First-principles data

formula & space group & system & theory & remark & WF [eV] & lab value \\
\hline
V4Pd & Fmmm & (010) surface, 8.5 Å film & r²SCAN+D3(BJ)-ATM & - & 4.83 & - \\
V3Co7 & C2/m & (100) surface, 6.2 Å film & LDA & doubtful & 3.80 & - \\
tetragonal ZrNi$_{2}$Si$_{2}$ & P4/nmm & (100) face, 7.6 Å film & OFR2 & - & 4.31 & - \\
monoclinic Ti$_{8}$C$_{3}$N$_{2}$ & C2/m & (110) face, 15.4 Å film & GAM & - & 3.25 & - \\
cubic UAl$_{3}$ & Pm-3m & (111) face, 12.2 Å film & PBEsol & not the ground state; doubtful & 3.65 & - \\
tetragonal TaNi$_{4}$Al$_{5}$ & P4/mmm & (101) face, 11.2 Å film & HISS+SOC & - & 4.40 & - \\
monoclinic InCu$_{3}$Au$_{4}$Sn$_{4}$ & C2/m & (100) face, 13.2 Å film & HSE06 & - & 4.48 & - \\
hcp Ba & P63/mmc & (0001) surface, 3.6 Å film & PBEsol & - & 2.27 & Ba (Im-3m): work function = 2.39 eV (contact potential) \\
Heusler Ni$_{2}$MnSn & - & (110) face, 4.2 Å film & r²SCAN & doubtful & 4.43 & - \\
tetragonal Ti$_{4}$NbRu$_{5}$ & P4/mmm & (110) face, 4.3 Å film & r²SCAN+SOC & - & 4.42 & - \\
Mg2Sc2Zr & - & (001) film, about 11 Å thick (on the ordered crystal's own axes), with Ag for the outermost Mg & PBEsol & - & 4.09 & - \\
PdSe & - & thin (11-20)-oriented layer, about 11 Å thick, with S for the outermost Se & r²SCAN & - & 5.53 & - \\
MnCo$_{4}$Ni$_{4}$ & - & thin (100)-oriented layer, about 11 Å thick (on the ordered crystal's own axes), with Fe for the outermost Ni & r²SCAN & - & 4.03 & - \\
monoclinic Ti$_{3}$Sn$_{2}$N$_{5}$ & C2/m & (100) face, 20.0 Å film & BEEF-vdW & - & 3.92 & - \\
SrNi$_{2}$Ga$_{2}$ & - & thin (101)-oriented layer, about 12 Å thick (on the ordered crystal's own axes), with Al for the outermost Ga & r²SCAN & - & 4.18 & - \\
Sc6As2S & C2/m & (110) surface, 10.6 Å film & r²SCAN & - & 3.42 & - \\